r2SCAN+U and HSE06 gives Ga2V4O9 (C2/c) an electronic permittivity of 4.95, an ionic permittivity of 11.4, a refractive index of 2.23, a birefringence of 0.097, a reflectance below the gap of 0.144 and an electronic polarisability of 20.4 Å³ per formula unit.
DFT (r2SCAN) predicts that Li4MoO5 (P-1) has an electronic permittivity of 3.98, an ionic permittivity of 16.5, a refractive index of 1.99, a birefringence of 0.131, a reflectance below the gap of 0.110 and an electronic polarisability of 10.5 Å³ per formula unit.
DFT (r2SCAN) predicts that In2Si2O7 (C2/m) has an electronic permittivity of 3.23, an ionic permittivity of 5.46, a refractive index of 1.80, a birefringence of 0.081, a reflectance below the gap of 0.081 and an electronic polarisability of 13.4 Å³ per formula unit.
hybrid DFT (HSE06) predicts that MnFe2Sb2(PO4)6 (R-3) has an electronic permittivity of 2.96, a refractive index of 1.72, a birefringence of 0.007, a reflectance below the gap of 0.070 and an electronic polarisability of 41.5 Å³ per formula unit.
hybrid DFT (HSE06) predicts that Ba3CrTa2O9 (C2/m) has an electronic permittivity of 4.43, a refractive index of 2.11, a birefringence of 0.035, a reflectance below the gap of 0.127 and an electronic polarisability of 26.7 Å³ per formula unit.
hybrid DFT (HSE06) gives Ca2Co2B2P4O16(OH)2·4H2O (P-1) an electronic permittivity of 2.55, a refractive index of 1.60, a birefringence of 0.029, a reflectance below the gap of 0.053 and an electronic polarisability of 33.4 Å³ per formula unit.
DFT (r2SCAN) gives Pb2(BO3)F (P6_3/m) an electronic permittivity of 3.95, an ionic permittivity of 14.6, a refractive index of 1.99, a birefringence of 0.116, a reflectance below the gap of 0.109 and an electronic polarisability of 13.3 Å³ per formula unit.
r2SCAN and r2SCAN+rVV10 predicts that Tl2GeSe3 (P-1) has an electronic permittivity of 8.50, an ionic permittivity of 14.2, a refractive index of 2.92, a birefringence of 0.355, a reflectance below the gap of 0.239 and an electronic polarisability of 29.7 Å³ per formula unit.
hybrid DFT (HSE06) gives YSiSe3 (P2_1/c) an electronic permittivity of 7.03, a refractive index of 2.65, a birefringence of 0.038, a reflectance below the gap of 0.205 and an electronic polarisability of 19.5 Å³ per formula unit.
DFT (r2SCAN) predicts that CuMo2SbO8 (C2/c) has an electronic permittivity of 8.67, an ionic permittivity of 15.9, a refractive index of 2.94, a birefringence of 0.365, a reflectance below the gap of 0.243 and an electronic polarisability of 25.1 Å³ per formula unit.
hybrid DFT (HSE06) gives NaAuO2 (Cmcm) an electronic permittivity of 3.81, a refractive index of 1.95, a birefringence of 0.741, a reflectance below the gap of 0.104 and an electronic polarisability of 6.78 Å³ per formula unit.
DFT (r2SCAN) gives Sr2Pt(OH)8 (P2_1/c) an electronic permittivity of 3.13, an ionic permittivity of 4.92, a refractive index of 1.77, a birefringence of 0.029, a reflectance below the gap of 0.077 and an electronic polarisability of 18.0 Å³ per formula unit.
hybrid DFT (HSE06) gives NaErP2S6 (P-1) an electronic permittivity of 4.74, a refractive index of 2.18, a birefringence of 0.196, a reflectance below the gap of 0.137 and an electronic polarisability of 29.7 Å³ per formula unit.
hybrid DFT (HSE06) predicts that K2Co(H2P2O7)2·2H2O (P-1) has an electronic permittivity of 2.27, a refractive index of 1.51, a birefringence of 0.036, a reflectance below the gap of 0.041 and an electronic polarisability of 25.3 Å³ per formula unit.
DFT (r2SCAN) predicts that YWN3 (C2/c) has an electronic permittivity of 6.47, an ionic permittivity of 8.45, a refractive index of 2.54, a birefringence of 0.168, a reflectance below the gap of 0.190 and an electronic polarisability of 11.7 Å³ per formula unit.
r2SCAN and r2SCAN+rVV10 predicts that Hg2CdS3 (Cc) has an electronic permittivity of 8.57, an ionic permittivity of 8.48, a refractive index of 2.93, a birefringence of 0.020, a reflectance below the gap of 0.241 and an electronic polarisability of 26.1 Å³ per formula unit.
hybrid DFT (HSE06) gives AgPO3 (P2_1/c) an electronic permittivity of 2.96, a refractive index of 1.72, a birefringence of 0.044, a reflectance below the gap of 0.070 and an electronic polarisability of 6.24 Å³ per formula unit.
hybrid DFT (HSE06) gives CrSnO4 (C2/m) an electronic permittivity of 5.86, a refractive index of 2.42, a birefringence of 0.599, a reflectance below the gap of 0.172 and an electronic polarisability of 9.61 Å³ per formula unit.
r2SCAN and r2SCAN+rVV10 predicts that Ag2AlSbTe4 (I-4) has an electronic permittivity of 10.9, an ionic permittivity of 9.93, a refractive index of 3.31, a birefringence of 0.042, a reflectance below the gap of 0.287 and an electronic polarisability of 49.0 Å³ per formula unit.
hybrid DFT (HSE06) gives K3NaRe2O9 (P6_3/mmc) an electronic permittivity of 2.93, a refractive index of 1.71, a birefringence of 0.047, a reflectance below the gap of 0.069 and an electronic polarisability of 20.8 Å³ per formula unit.
hybrid DFT (HSE06) gives γ-FeO(OH) (Cmc21) an electronic permittivity of 4.37, a refractive index of 2.09, a birefringence of 0.392, a reflectance below the gap of 0.124 and an electronic polarisability of 4.65 Å³ per formula unit. As measured, it has a refractive index of 1.94 (lepidocrocite, γ, at 589 nm, least principal value). As measured, FeO(OH) (goethite, Pnma) has a size of the birefringence of 0.14 (at 589 nm, gamma minus alpha).
hybrid DFT (HSE06) predicts that YSc3(BO3)4 (R32) has an electronic permittivity of 3.25, a refractive index of 1.80, a birefringence of 0.078, a reflectance below the gap of 0.082 and an electronic polarisability of 22.1 Å³ per formula unit.
hybrid DFT (HSE06) predicts that CaLa2HfO6 (R3) has an electronic permittivity of 3.91, a refractive index of 1.98, a birefringence of 0.058, a reflectance below the gap of 0.108 and an electronic polarisability of 17.4 Å³ per formula unit.
hybrid DFT (HSE06) gives Na3GdBr6 (P2_1/c) an electronic permittivity of 3.06, a refractive index of 1.75, a birefringence of 0.012, a reflectance below the gap of 0.074 and an electronic polarisability of 28.1 Å³ per formula unit.
r2SCAN+rVV10 and HSE06 gives KEuPS4 (Pnma) (remark: has imaginary modes) an electronic permittivity of 4.00, a refractive index of 2.00, a birefringence of 0.152, a reflectance below the gap of 0.111, an electronic polarisability of 21.0 Å³ per formula unit and a highest polar longitudinal frequency of 599 cm-1.
DFT (r2SCAN) gives BiO2 (Pnna) (remark: has imaginary modes) an electronic permittivity of 6.25, a refractive index of 2.50, a birefringence of 0.169, a reflectance below the gap of 0.184, an electronic polarisability of 6.79 Å³ per formula unit and a highest polar longitudinal frequency of 651 cm-1.
hybrid DFT (HSE06) predicts that Ca3Zr2O7 (Cmcm) has an electronic permittivity of 3.76, a refractive index of 1.94, a birefringence of 0.027, a reflectance below the gap of 0.102 and an electronic polarisability of 18.7 Å³ per formula unit.
DFT (r2SCAN) predicts that CsLaNb2O7 (P4/mmm) has an electronic permittivity of 4.25, an ionic permittivity of 83.8, a refractive index of 2.06, a birefringence of 0.148, a reflectance below the gap of 0.120 and an electronic polarisability of 21.5 Å³ per formula unit.
r2SCAN and r2SCAN+rVV10 predicts that BaSn3S4 (Pm) has an electronic permittivity of 9.74, an ionic permittivity of 14.6, a refractive index of 3.12, a birefringence of 0.353, a reflectance below the gap of 0.265 and an electronic polarisability of 37.5 Å³ per formula unit.
hybrid DFT (HSE06) predicts that Na4OBr2 (I4/mmm) has an electronic permittivity of 2.73, a refractive index of 1.65, a birefringence of 0.001, a reflectance below the gap of 0.061 and an electronic polarisability of 13.1 Å³ per formula unit.
DFT (r2SCAN) predicts that CaAlF5 (P21/c) has an electronic permittivity of 1.97, an ionic permittivity of 4.02, a refractive index of 1.40, a birefringence of 0.006, a reflectance below the gap of 0.028 and an electronic polarisability of 5.26 Å³ per formula unit.
r2SCAN+U+rVV10 and HSE06 predicts that NiCo2O6 (Cmce) (remark: has imaginary modes) has an electronic permittivity of 8.31, a refractive index of 2.88, a birefringence of 1.510, a reflectance below the gap of 0.235, an electronic polarisability of 15.1 Å³ per formula unit and a highest polar longitudinal frequency of 726 cm-1.